Computed values

phonons at Γ and the response to a field (r2SCAN) predicts that scheelite-type O4PbW (temperature: 900, bands: hse06, carriers: electrons, doping: 19) has an AMSET input static dielectric constant ε_0 of 23.9 and an effective polar optical phonon energy of 30 meV.
phonons at Γ and the response to a field (r2SCAN) predicts that Sn2GeTe3 (Pnma) has an AMSET input static dielectric constant ε_0 of 24.6 and an effective polar optical phonon energy of 16 meV.
phonons at Γ and the response to a field (r2SCAN+rVV10) predicts that As2MgP2 (P41212, No. 92) (temperature: 900, bands: hse06, carriers: electrons, doping: 19) has an AMSET input static dielectric constant ε_0 of 12.6 and an effective polar optical phonon energy of 32 meV.
phonons at Γ and the response to a field (r2SCAN) gives Cs4InNbP4 (I222, No. 23) (temperature: 900, bands: hse06, carriers: holes, doping: 19) an AMSET input static dielectric constant ε_0 of 10.1 and an effective polar optical phonon energy of 16 meV.
phonons at Γ and the response to a field (r2SCAN+rVV10) gives RaPo (Fm-3m) (temperature: 600, bands: hse06, carriers: electrons, doping: 19) an AMSET input static dielectric constant ε_0 of 11.5 and an effective polar optical phonon energy of 13 meV.
phonons at Γ and the response to a field (r2SCAN) gives B4LuW (Pbam, No. 55) (temperature: 600, bands: hse06, carriers: holes, doping: 19) an AMSET input static dielectric constant ε_0 of 36.1 and an effective polar optical phonon energy of 23 meV.
phonons at Γ and the response to a field (r2SCAN+rVV10) predicts that AgP3Si2 (Cc, No. 9) (temperature: 600, bands: hse06, carriers: electrons, doping: 19) has an AMSET input static dielectric constant ε_0 of 14.4 and an effective polar optical phonon energy of 47 meV.
phonons at Γ and the response to a field (r2SCAN+U) gives TlCuO (P21/m) an AMSET input static dielectric constant ε_0 of 13.9 and an effective polar optical phonon energy of 22 meV.
phonons at Γ and the response to a field (r2SCAN) predicts that CsSn3Sb3 (Pnma) (temperature: 900, bands: hse06, carriers: electrons, doping: 19) has an AMSET input static dielectric constant ε_0 of 14.9 and an effective polar optical phonon energy of 9 meV.
phonons at Γ and the response to a field (r2SCAN+rVV10) gives CaLa2Te4 (I-42d, No. 122) an AMSET input static dielectric constant ε_0 of 21.6 and an effective polar optical phonon energy of 20 meV.
phonons at Γ and the response to a field (r2SCAN+rVV10) gives Au3TaTe4 (P-43m, No. 215) (temperature: 600, bands: hse06, carriers: electrons, doping: 19) an AMSET input static dielectric constant ε_0 of 10.6 and an effective polar optical phonon energy of 9 meV.
phonons at Γ and the response to a field (r2SCAN) gives α-PbO2-type GeO2 (Pbcn) (temperature: 300, bands: hse06, carriers: electrons, doping: 19) an AMSET input static dielectric constant ε_0 of 13.0 and an effective polar optical phonon energy of 84 meV.
phonons at Γ and the response to a field (r2SCAN) predicts that Pt3S2Se (P42/mmc, No. 131) (temperature: 900, bands: hse06, carriers: holes, doping: 19) has an AMSET input static dielectric constant ε_0 of 14.5 and an effective polar optical phonon energy of 13 meV.
phonons at Γ and the response to a field (r2SCAN+rVV10) gives r-BN (temperature: 300, bands: hse06, carriers: holes, doping: 19) an AMSET input static dielectric constant ε_0 of 5.2 and an effective polar optical phonon energy of 135 meV.
phonons at Γ and the response to a field (r2SCAN) predicts that P4Ru (P41212, No. 92) (temperature: 600, bands: hse06, carriers: holes, doping: 19) has an AMSET input static dielectric constant ε_0 of 19.3 and an effective polar optical phonon energy of 36 meV.
phonons at Γ and the response to a field (r2SCAN) gives AlAuZr (F-43m, No. 216) (temperature: 900, bands: hse06, carriers: holes, doping: 19) an AMSET input static dielectric constant ε_0 of 22.8 and an effective polar optical phonon energy of 26 meV.
phonons at Γ and the response to a field (r2SCAN) gives ScSeTe3Y (P-1, No. 2) (temperature: 600, bands: hse06, carriers: electrons, doping: 19) an AMSET input static dielectric constant ε_0 of 23.9 and an effective polar optical phonon energy of 23 meV.
phonons at Γ and the response to a field (r2SCAN) gives BiLiTe2 (R-3m, No. 166) (temperature: 300, bands: hse06, carriers: holes, doping: 19) an AMSET input static dielectric constant ε_0 of 158.6 and an effective polar optical phonon energy of 22 meV.
phonons at Γ and the response to a field (r2SCAN) gives GaInO6SnZn (R3, No. 146) (temperature: 300, bands: hse06, carriers: electrons, doping: 19) an AMSET input static dielectric constant ε_0 of 14.4 and an effective polar optical phonon energy of 66 meV.
phonons at Γ and the response to a field (r2SCAN+rVV10) predicts that BaS8Sn7 (Cm, No. 8) (temperature: 600, bands: hse06, carriers: holes, doping: 19) has an AMSET input static dielectric constant ε_0 of 23.7 and an effective polar optical phonon energy of 28 meV.
phonons at Γ and the response to a field (r2SCAN+rVV10) predicts that CdSb2 (I4122, No. 98) (temperature: 600, bands: hse06, carriers: electrons, doping: 19) has an AMSET input static dielectric constant ε_0 of 26.5 and an effective polar optical phonon energy of 9 meV.
phonons at Γ and the response to a field (r2SCAN) predicts that Ga5PSb4 (I-4, No. 82) (temperature: 900, bands: hse06, carriers: holes, doping: 19) has an AMSET input static dielectric constant ε_0 of 15.7 and an effective polar optical phonon energy of 32 meV.
phonons at Γ and the response to a field (r2SCAN) predicts that tetragonal scheelite BiVO4 (I41/a) (temperature: 900, bands: hse06, carriers: electrons, doping: 19) has an AMSET input static dielectric constant ε_0 of 74.7 and an effective polar optical phonon energy of 46 meV.
phonons at Γ and the response to a field (r2SCAN) predicts that perovskite NaO3Sb (temperature: 300, bands: hse06, carriers: electrons, doping: 19) has an AMSET input static dielectric constant ε_0 of 12.2 and an effective polar optical phonon energy of 60 meV.